compound & symmetry & theory & magnetization M [μ_B/atom] \\
\hline
Mg3Mn4ScTi4O16 & P2/m & DFT-r2SCAN & 0.00 \\
Be$_2$HfSi$_2$Y & #164 & DFT-r2SCAN & 0.00 \\
Li$_2$Se$_2$Zn & #25 & r2SCAN+rVV10 & 0.00 \\
Zr10C5As6 & R-3m & DFT-r2SCAN & 0.00 \\
BaS$_{32}$Sc$_{29}$Y$_2$ & #123 & DFT-r2SCAN & 0.00 \\
MgO$_4$Zn$_3$ & #221 & DFT-HSE06 & 0.00 \\
Hf$_2$O$_9$V$_2$ & #64 & DFT-r2SCAN & 0.00 \\
CuGeZr & #62 & DFT-r2SCAN & 0.00 \\
Al$_{17}$Ba$_7$CuSe$_{32}$ & #1 & r2SCANh & 0.00 \\
Al$_8$CsLaMg$_8$N$_{16}$Sr$_2$ & #87 & DFT-r2SCAN & 0.00 \\
MgCo2N2 & P-3m1 & DFT-r2SCAN & 0.00 \\
GeNa$_2$O$_3$ & #144 & DFT-r2SCAN & 0.00 \\
Br$_4$GeI$_2$Zn & #15 & DFT-r2SCAN & 0.00 \\
Zr5H4S2 & I4/mmm & DFT-r2SCAN & 0.00 \\
Sr5Pt2CuAgSb4Cl2 & P2/m & r2SCAN+rVV10 & 0.00 \\
AgF & #63 & rev-vdW-DF2 & 0.00 \\
Pb8Cd(BO3)6 & R-3 & DFT-r2SCAN & 0.00 \\
GaHgLiS$_3$ & #9 & DFT-HSE06 & 0.00 \\
Ir$_5$OsRuW$_5$ & #10 & DFT-r2SCAN & 0.00 \\
PbZrO4 & P2/c & DFT-r2SCAN & 0.00 \\
AcAsS & #12 & DFT-r2SCAN & 0.00 \\
GaIrLa & #62 & DFT-r2SCAN & 0.00 \\
Zn3Ga24N27H2 & R3m & DFT-r2SCAN & 0.00 \\
Cd(NH$_3$)F$_2$·H$_2$O & #8 & r2SCAN+D4 & 0.00 \\
Cu$_2$MgSe$_3$SiTe & #8 & DFT-r2SCAN & 0.00 \\
RhPt2Cu & Cmmm & DFT-r2SCAN & 0.00 \\
Ba$_2$NO$_4$SrV & #14 & DFT-r2SCAN & 0.00 \\
Li6MgTe4 & P63mc & DFT-r2SCAN & 0.00 \\
MgZnPBr & Pna21 & DFT-HSE06 & 0.00 \\
Ag$_3$Hg$_2$Sc & #11 & DFT-r2SCAN & 0.00 \\
In$_2$N$_4$SnZn & #7 & r2SCAN+rVV10 & 0.00 \\
GeO$_4$Si & #20 & DFT-PBEsol & 0.00 \\